Compound & Case & Method & Remark & NQCC C_Q for Ga-71 [MHz] & EFG asymmetry parameter η \\
\hline
low-density a-InGaZnO4 (ρ = 5.24 g/cm³) & Ga atom (bonded to 4 O at 1.83 to 1.90 Å), pristine, quenched model 7 & r²SCAN & such values missed their lab check; a learned potential made the glass & -16.1 & 0.86 \\